MgGeAs2 [Pna21] by BLYP+D3 → m$_{h}$* (harmonic average over directions) 0.166 m₀
trigonal ScGe$_{2}$SbTe$_{5}$ [P3m1, no. 156] by rVV10 → m$_{h}$* (harmonic average over directions) 0.157 m₀, G$_{VRH}$ 21.71 GPa, VRH Young's modulus 55.47 GPa, C$_{11}$ 77.31 GPa, C$_{12}$ 22.44 GPa